Calculated properties

| formula | space group | case | method | remark | result |
|---|---|---|---|---|---|
| wurtzite AlN | P63mc | Cl on N's site, net spin 0 μB at charge +2 and 1 μB at charge +1 | DD-r2SCAN | such values missed their lab check | vertical absorption energy for exciting an electron from the defect at charge +1 to the conduction band 2.95 eV; vertical optical emission energy, defect to valence band, charge +1 before capture 3.70 eV |
| diffusion of the pair of substitutional S and a vacancy on Ni sites along the coincidence interface of NiAl(110) with Ru(0001) | - | 8:15 lattice match, 30° rotation, strains of -0.2% and -2.2% in Ru | RPBE | the same calculation in r2SCAN missed its lab check; an idealized interface; a path might leave an antisite behind; a lower path may exist | ΔE$_m$ ([001]) 3.07 eV |
| transfer of one chlorine atom from AlCl3* to the surface, leaving AlCl2*, on CoAl(110) (Al/Co-terminated, 6.6 preadsorbed CO/nm²) | - | 0.91 nm² cell | r2SCAN+rVV10//rev-vdW-DF2 | the same calculation in rev-vdW-DF2 missed its lab check on clean surfaces' barriers; the saddle has no imaginary mode on a rigid slab; the layer rearranges into a higher form than its reference, and a lower one may exist; the slab's lower magnetic state isn't used | E$_{TS}$ − E(gas-phase reactant) -0.44 eV; TS energy shift, covered minus clean surface, gas-referenced 1.43 eV |
| amorphous In-Ga-Zn-O (In:Ga:Zn = 1:3:6) | - | O atom (bonded to 1 In, 1 Ga and 1 Zn; to 1 In, 1 Ga and 2 Zn without the defect; 2.50 Å from the defect) at an O vacancy (charge +2; the missing O was bonded to 1 Ga and 2 Zn; nearest metals Zn at 2.3 Å, Zn at 2.4 Å, Ga at 2.5 Å, Zn at 2.9 Å and Ga at 3.0 Å) | HSE06 on r2SCAN geometries | such values missed their lab check; a learned potential made the glass | ¹⁷O QCC (C_Q) 4.49 MHz |